According to HSE06 ΔSCF, a Hf atom (bonded to 6 O at 2.02 to 2.64 Å and 1 Si at 2.69 Å; 1.9 Å from the defect's centre; 1.1 Å into the monoclinic HfO2 from the interface) at an O vacancy (charge -1; spin moment 1 μB; 0.6 Å into the amorphous SiO2 from the interface) in a stack of (001)-oriented monoclinic HfO$_{2}$ on amorphous SiO$_{2}$ (remark: atoms' shifts narrowly missed their lab check; one small model of the interface; the mean of any spin-split line; the frozen core made Hf's shifts 21% too large in test molecules) has a core-level Hf 4f binding-energy shift (relative to the mean line inside the monoclinic HfO2 without the defect) of -1.68 eV.

According to HSE06 hybrid DFT, a pair made of Se incorporated on the P sublattice and the P vacancy in InP (charge +1, spin 1/2, about C1 symmetry, nucleus: In with 2 P at 2.62 to 2.70 Å, 1 Se at 3.10 Å and 2 In at 3.14 to 3.29 Å, 3.14 Å from the atom with the most spin) (remark: this charge is never the stable one; the isotropic part lacks core polarization) has a principal ¹¹⁵In hyperfine value (smallest in size) of -350 MHz, a principal ¹¹⁵In hyperfine value (middle in size) of -522 MHz and a principal ¹¹⁵In hyperfine value (largest in size) of -536 MHz.

At the RPBE//rev-vdW-DF2 level, the decomposition of surface-bound Mo(CO)$_{2}$ to surface-bound Mo(CO) and CO on silicon-terminated Mo$_{5}$Si$_{3}$(110) (remark: only an estimate, as no saddle converged) shows an activation barrier from the adsorbed reactant of 0.78 eV.

At the rev-vdW-DF2 level, the band of the bend of CH bonded to two C and Ir (mixed with the skeletal bend at CH bonded to two C and Ir; the 2nd highest in wavenumber of 5 such; one mode per cell) at the reacting site after the step O-H* + Ir(MeCp)(chd) → O-Ir(chd)* + MeCpH (chd = 1,3-cyclohexadiene) on (101) surface of α-cristobalite SiO$_{2}$ with 4.9 Q³ silanols/nm² (A$_{cell}$ = 1.6 nm²) (remark: such values missed their lab check in r2SCAN+rVV10; the product may have lower forms) shows a harmonic wavenumber of 1004 cm-1.

At the PBEsol ΔSCF on r2SCAN+rVV10 geometries level, an N atom (bonded to 2 C and Ta) of intact adsorbed Ta(NtBu)(NEt2)3 on bare Mo(110) (coverage 0.65 per nm²) (remark: its lab check passed, but had no case like this) shows a core-level N 1s binding energy (from the Fermi level, calibrated to one measured line) of 398.08 eV.

According to r2SCAN ΔSCF, a Ga atom (with a share of the trapped electrons; neighbours O at 1.88, 1.97, 2.08 and 2.08 Å; nearest metal Ga at 2.54 Å; 1.65 Å from the defect) at an O vacancy (charge 0; the missing O was bonded to 3 Ga; nearest metals Ga at 1.4 Å, Ga at 1.7 Å, Ga at 2.3 Å, Ga at 3.0 Å and Ga at 3.6 Å) in Ga$_{2}$O$_{3}$ in the amorphous phase (remark: not checked against measurements; a learned potential made the glass) has a core-level Ga 2p binding-energy shift (relative to its element's mean in the defect-free film) of -0.52 eV.

According to rev-vdW-DF2, SiCl$_{4}$/acac-covered CoSi$_{2}$(111) (Si-terminated, 3.4 acac/nm²) (1.49 nm² cell, acac: acetylacetonate) (remark: this method missed its lab check on clean surfaces; the surface itself rearranges; the layer rearranges into a lower form than its reference; the layer has a lower arrangement that the search missed; the clean surface's cell may differ in width) has a change in adsorption energy from the clean surface (positive if weaker) of 0.06 eV.

At the transition-state theory on rev-vdW-DF2//r2SCAN+rVV10 level, the reaction N-H* + ZrCp(NMe2)3 → N-Zr(NMe2)3* + CpH (first ligand exchange) on β-Si$_{3}$N$_{4}$(0001) functionalized with 6.0 NH$_{2}$ and 6.0 NH per square nanometer (lateral cell size 1.50 nm²) (remark: r2SCAN+rVV10 missed its lab check on barriers; a higher saddle may lie on the way) shows a log10 of the rate constant of crossing the barrier in s⁻¹ (from the adsorbed state, 100 °C) of -11.8, a log10 of the rate constant of crossing the barrier in s⁻¹ (from the adsorbed state, 200 °C) of -6.6, a log10 of the rate constant of crossing the barrier in s⁻¹ (from the adsorbed state, 300 °C) of -3.2 and a log10 of the rate constant of crossing the barrier in s⁻¹ (from the adsorbed state, 400 °C) of -0.8.

According to HSE06 hybrid DFT, an O vacancy near the interface of amorphous La2O3 on amorphous SiO2 (3.3 Å into the amorphous SiO2 from interface 2, at a site bonded to 2 Si) (remark: one site in one model; a nearby site is lower; a lower state of another sort isn't counted; this method missed its lab check; includes rebonding) has a mass-weighted displacement ΔQ between the charge states (+2/0) of 15.7 amu^½ Å.

According to r2SCAN on HSE06 geometries, Bi incorporated on the Sn sublattice in rutile SnO$_{2}$ (P4$_{2}$/mnm, #136) (charge 0, spin 1/2, about D2h symmetry, nucleus: Bi with 6 O at 2.16 to 2.18 Å, part of the defect and with the most spin) has a net spin on the atom (in its Voronoi cell) of 0.203 electrons.

According to transition-state theory on rev-vdW-DF2//r2SCAN+rVV10, the reaction H2O → OH* + H* (dissociative adsorption) on unpassivated Cu(110) surface (lateral cell area of 1.08 nm²) (remark: r2SCAN+rVV10 missed its lab check on barriers) has a log10 of the rate constant of crossing the barrier in s⁻¹ (from the adsorbed state, 300 °C) of 7.2 and a log10 of the rate constant of crossing the barrier in s⁻¹ (from the adsorbed state, 400 °C) of 7.9.

According to HSE06 hybrid DFT, a pair made of Sb at a substitutional site and a monovacancy in Ge (lattice parameters fixed at measured values, defect charge 0, total spin 1/2, approximate point group Cs) has a net spin on all the Ge atoms of 0.98 electrons and a net spin on all the Sb atoms of 0.02 electrons.

According to r2SCAN+rVV10, Hf incorporated on the Zn sublattice in tetragonal ordered Mg$_{0.5}$Zn$_{0.5}$Se (P$\bar{4}$m2, #115) (ordered alloy) (remark: the spin is unsure) has a unpaired electrons (charge +2) of 0.0, a unpaired electrons (charge +1) of 1, a unpaired electrons (charge 0) of 0.0 and a local moment on the Hf atom (charge +1, in its PAW sphere) of 0.57 μB.

At the r2SCAN with half a core hole level, an O atom (neighbours Ga at 1.92 Å (which has 5 O), In at 2.08 Å (5 O), In at 2.10 Å (5 O)) in a-In-Ga-O (cation ratio In:Ga = 1:1) (defect-free, melt-quenched sample 6, broadened by 1 eV, energy scale aligned to the experimental peak of ZnO) (remark: not checked against measurements; a learned potential made the glass) shows a peak cross-section of the O K-edge absorption (1st of 2 peaks) of 0.95 Mb and a peak cross-section of the O K-edge absorption (2nd of 2 peaks) of 1.21 Mb.

At the RPBE level, Co substitutionals on Si sites at the (101) TB in C54 TiSi$_{2}$ (solute coverage 1.24 nm⁻², axes a < b < c) (remark: not checked against measurements) shows a segregation energy from the same sort of site in bulk TiSi2 (negative if bound) (most stable site) of -0.93 eV.

At the HSE06 hybrid DFT level, Zn incorporated on the La sublattice in hexagonal La$_{2}$O$_{3}$ (q = +2, S = 3/2, approximately C_3v symmetry) (remark: a lower, rearranged state exists; the ground state is unsure) shows a net spin on all the La atoms of -0.02 electrons, a net spin on all the O atoms of 3.03 electrons and a net spin on all the Zn atoms of -0.01 electrons.